Calculated properties

- Ge6SnSSe6 (space group R3m): r2SCAN bulk elastic modulus 30 GPa
- Pt5AlGe (space group P4/mmm, No. 123), using the Pt5InGe cell parameters: PET-OMAD-S (machine-learned potential) bulk elastic modulus 165 GPa
- RbK5As2 (space group P3m1, No. 156): r2SCAN bulk elastic modulus 14 GPa
- NiCu4Al2 (space group R-3m): SevenNet-0 (machine-learned potential) bulk elastic modulus 114 GPa
- Rb2SiSb2 (space group Ibam, No. 72): PBEsol bulk elastic modulus 17 GPa
- Ir4HgGa3 (space group P4/mmm, No. 123): PET-MAD-S 1.6 (machine-learned potential) bulk elastic modulus 204 GPa
- P2Te3 (space group P-3m1), on the lattice of As2Te3: rev-vdW-DF2 (remark: doubtful: it relaxed to a cell whose proportions differ from the given one's by over 8%) bulk elastic modulus 14 GPa
- Ge2Si5C5Sn2 (space group R3m, No. 160): MACE-MPA-0 (machine-learned potential) bulk elastic modulus 112 GPa